Crystal	System	Theory	Remark	Result
Si<sub>3</sub>N<sub>4</sub> on polar Al<sub>0.25</sub>Ga<sub>0.75</sub>N surfaces	N atom (bonded to 2 Al at 1.80 to 1.81 Å and 1 Ga at 1.84 Å; 0.0 Å from the defect's centre; 0.9 Å into the Al0.25Ga0.75N from the interface at the N face (000-1) of Al0.25Ga0.75N) at an N dangling bond (backed by two Al and one Ga) (charge -1; 0.9 Å into the Al0.25Ga0.75N from the interface at the N face (000-1) of Al0.25Ga0.75N) in a stack	PBEsol ΔSCF on HSE06 geometries	atoms' shifts narrowly missed their lab check; one small model of the interface	N 1s core-level shift relative to the same atom in the defect-free structure -2.74 eV; initial-state component of the N 1s CLS vs. the same atom in the defect-free cell -2.24 eV; final-state (screening) contribution to the N 1s binding energy shift relative to the same atom in the defect-free structure -0.50 eV
nitrided SiO<sub>2</sub>/4H-SiC(11-20)	N atom (bonded to 3 Si at 1.73 to 1.75 Å; 4.4 Å from the defect's centre; 1.0 Å into the 4H-SiC from the interface) at interstitial H (charge -1; 2.4 Å into the amorphous SiO2 from the interface) in a stack	r²SCAN ΔSCF on HSE06 geometries	atoms' shifts narrowly missed their lab check; one small model of the interface	N 1s core-level shift relative to the same atom in the defect-free structure -0.50 eV
hydroxylated monoclinic HfO<sub>2</sub>(-111) surface (2.3 terminal OH/nm², 2.3 bridging OH/nm²)	N atom (in C9H16HfN2; bonded to 2 C and Hf, and to Hf of the surface; N-C 1.38 to 1.47 Å, N-Hf 2.30 Å, N-surface Hf 2.37 Å) of the adsorbed product of the step O-Hf(C5H5)(NMe2)2* + O → O-Hf(C5H5)(NMe2)(NMeCH2)* + OH (earlier: HfCp(NMe2)3 binds at O-H and loses NMe2 as HNMe2), coverage 0.76 × 10¹⁴ cm⁻²	PBEsol ΔSCF on r²SCAN+rVV10 geometries	not checked against measurements; the product may have lower forms	N 1s binding-energy shift relative to gas-phase HfCp(NMe2)3 (N bonded to 2 C and Hf), averaged over 3 atoms of this kind 0.67 eV
Al<sub>0.25</sub>Ga<sub>0.75</sub>N(0001) with an overlayer of Al<sub>2</sub>O<sub>3</sub>	N atom (bonded to 1 Al at 1.90 Å and 3 Ga at 1.96 to 1.97 Å; 3.5 Å from the defect's centre; 3.5 Å into the Al0.25Ga0.75N from the interface at the N face (000-1) of Al0.25Ga0.75N) at an N dangling bond (backed by three Ga) with S in place of the N (charge 0; 0.5 Å into the Al0.25Ga0.75N from the interface at the N face (000-1) of Al0.25Ga0.75N) in a stack	PBEsol ΔSCF on HSE06 geometries	atoms' shifts narrowly missed their lab check; one small model of the interface; the glass has partly ordered	N 1s XPS chemical shift relative to the average binding energy inside defect-free Al<sub>0.25</sub>Ga<sub>0.75</sub>N 0.18 eV; initial-state contribution to the N 1s core-level shift relative to the mean line position inside defect-free Al<sub>0.25</sub>Ga<sub>0.75</sub>N 0.20 eV; core-hole relaxation part of the N 1s chemical shift with respect to the mean line inside the defect-free Al<sub>0.25</sub>Ga<sub>0.75</sub>N -0.02 eV